Computed values

When a Cl atom (bonded to Zr of the surface) of reacted MoO2Cl2 (split into ClMoO2 (on O and Zr) and Cl (on Zr)) on bare monoclinic ZrO2(001) (coverage 0.93 per nm²) is calculated with PBEsol ΔSCF on r²SCAN+rVV10 geometries (remark: its lab check passed, but had no case like this; the surface is metastable, as it has a lower form; other products may be lower), the Cl 2p3/2 binding energy (referenced to the vacuum level of the adsorbate-free surface, calibrated to one measured line) is 203.30 eV. We ran r²SCAN ΔSCF on r²SCAN+rVV10 geometries on a Cl atom (bonded to B, and to Hf of the surface; Cl-B 1.87 Å, Cl-surface Hf 3.00 Å) of intact adsorbed BCl3 on HfO₂ (amorphous, 6.7 surface F per nm²) (coverage 0.84 per nm²) (remark: its lab check passed, but had no case like this; one small patch, and a learned potential made the glass; the surface is metastable, as it has a lower form) and found that its Cl 2p3/2 binding energy (referenced to the vacuum level of the adsorbate-free surface, calibrated to one measured line) is 204.81 eV.